DFT results

compound; system; method; remark; isotropic ¹⁷O hyperfine coupling [MHz]; principal ¹⁷O hyperfine value (smallest in size) [MHz]; principal ¹⁷O hyperfine value (middle in size) [MHz]; principal ¹⁷O hyperfine value (largest in size) [MHz]
a-InGaZnO4 (cooling rate 270 K/ps); "O atom (neighbours Ga at 1.82 Å (which has 3 O), Ga at 1.83 Å (4 O), Zn at 2.02 Å (5 O); 2.79 Å from the defect) at an O vacancy (charge +1; the missing O was bonded to 1 Ga and 2 Zn; nearest metals Ga at 1.6 Å, Zn at 2.0 Å, Zn at 2.4 Å, Ga at 2.7 Å and Ga at 2.7 Å)"; r²SCAN; "not checked against measurements; a learned potential made the glass; this form is never the stable one in HSE06"; -65.2; -56.6; -57.1; -81.8
amorphous ternary oxide containing indium and zinc in a mole ratio of 1 to 3; "O atom (neighbours Zn at 1.95 Å (which has 4 O), Zn at 1.99 Å (4 O), Zn at 2.00 Å (4 O), Zn at 2.02 Å (4 O); 2.69 Å from the defect) at interstitial H (charge 0; as H on metal; nearest metals Zn at 1.7 Å, Zn at 2.1 Å, Zn at 2.5 Å, Zn at 2.8 Å and Zn at 3.1 Å)"; HSE06 on r²SCAN geometries; "a learned potential made the glass; the structure isn't a minimum in HSE06; this form is never the stable one in HSE06"; -19.3; -5.7; -5.8; -46.4